Simulation summary

* SnGe2Si4 [Imm2], neutral Si-on-Ge antisite (next to 2 Ge and 2 Sn), 28-atom cell, from the pure elements: LDA formation energy 0.1 eV
* Mn2AlSi, (100) film, thickness t ≈ 8 Å (ordered-cell indices), In substitution at the outermost Al sites: r²SCAN density of states within about 0.2 eV of the Fermi level 0.307 states/eV per atom, spin polarisation near the Fermi level -52.91 %, largest spin moment on one atom 3.424 μB
* VNi12Sb3 [P4/mmm], aluminum replacing nickel (site 5 of 5), dopant: Al, 4.17%: r²SCAN density of states within about 0.4 eV of the Fermi level 0.788 states/eV per atom
* Ti3Ta2Ru4Co [P4mm], neutral titanium vacancy (next to 4 Co, 4 Ru, 1 Ta and 5 Ti), supercell size: 40 atoms, reference: pure elements: PBEsol formation energy 2.6 eV
* Mn4InCo7Si4 [Fd-3m], dopants far apart: r²SCAN shortest distance between the two In atoms 4.974 Å
* HfNi6Sn [P4/mmm], neutral hafnium vacancy, supercell size: 32 atoms, reference: pure elements: PBEsol formation energy 5.0 eV
* Ba2HgP2 [Cmc2_1]: MACE-MPA-0 (machine-learned potential) volume 31 Å³/atom
* MnPt2Ag [P2/m], gold replacing platinum, 1 in every 16 substituted: r2SCAN+rVV10 density of states within about 0.4 eV of the Fermi level 0.460 states/eV per atom, net spin moment of the cell 0.000 μB, largest spin moment on one atom 4.104 μB
* BaAg2Al [P6_3/mmc]: v2-sregTM density of states within about 0.2 eV of the Fermi level 0.573 states/eV per atom
* Ta2NbMo13 [P4/mmm]: PBEsol elastic Debye temperature 442.1 K
* V12AuGa3 [Pmmm]: AM05 density of states within about 0.4 eV of the Fermi level 1.387 states/eV per atom
* Ba2RhIr3Sn4 [P-4m2], neutral Sn vacancy (site 3 of 3), 30-atom cell, from the pure elements: HSE06 (remark: doubtful: it includes the strain energy of another functional's geometry) formation energy 3.3 eV